Calculations on dissociative ionization of gaseous SnCl$_{2}$(NH$_{3}$) to SnCl$_{2}$⁺ + NH$_{3}$ + 2e⁻ by electron impact with ωB97M-V//ωB97X-D3(BJ) (remark: not checked against measurements) yield a minimum energy thermochemically required for the reaction at 0 K of 10.85 eV.
With HISS, we obtain for a regular Si-O bond near the interface of SiO2 on Si0.75Ge0.25(001) strained to Si (0.6 Å into the Si0.75Ge0.25 from interface 1, total charge 0, reaction: Si-O + H2O → Si-OH + H-O) (remark: one path at one site in one model; the products have a lower arrangement; not checked against measurements) a reverse activation energy of 0.33 eV and an energy of the final state relative to the initial state of 1.38 eV.
Calculations on the reaction Hf(OiPr)4 → C12H27HfO4* + H* (by C-H scission; Hf(OiPr)4 = tetraisopropoxohafnium) at a full inhibitor layer of butanethiol (bound by BuSH → C4H9S* + ½ H2; 5.7 per nm²) on bare Ru(0001) (1.57 nm² cell) with optB88-vdW//r2SCAN+rVV10 (remark: not checked against measurements; from a constrained structure, not a true saddle; the inhibitors move aside, over an unknown barrier) yield an apparent activation energy relative to the separated reactants of 2.93 eV, a reaction barrier from the adsorbed state of 4.05 eV and a change in transition-state energy on inhibition, inhibited minus uninhibited, most favourable site on each surface of 5.06 eV.
With ωB97M-V//ωB97X-D3(BJ), we obtain for the gas-phase dissociation SnMe(OH)⁻ → Sn(OH)⁻ + CH3 (remark: not checked against measurements) a dissociation energy at 0 K of 2.26 eV.